Computed values

the Si-terminated fluorite CoSi2(111) / 4 atomic planes of bcc W(110) / Si-terminated fluorite CoSi2(111) junction, listed from the bottom up, matched at 8:15:8 surface cells, strained by up to 3.4%, each crystal's close-packed rows turned from the last one's by 5° then 5°, the two leads aligned by DFT-r2SCAN (remark: an idealized interface) -> bottom CoSi₂ net charge per area (Bader partitioning) -1.9 e/nm², electrons lost per unit area by the W (Bader analysis, negative if gained) 3.8 e/nm², Bader net charge per unit area, upper CoSi₂ -1.9 e/nm²
Si-terminated fluorite CoSi2(111) / 3 atomic planes of Ta-terminated rock-salt TaN(111) / Si-terminated fluorite CoSi2(111) junction, layers given from bottom to top, coincidence supercell of 9:13:9 surface cells, strain ≤ 0.4%, close-packed directions rotated by 14° then 14° from one crystal to the next, both leads in the same orientation by DFT-r2SCAN (remark: an idealized interface) -> bottom CoSi₂ net charge per area (Bader partitioning) -4.7 e/nm², Q_Bader/A of the TaN 9.7 e/nm², Bader net charge per unit area, upper CoSi₂ -4.9 e/nm²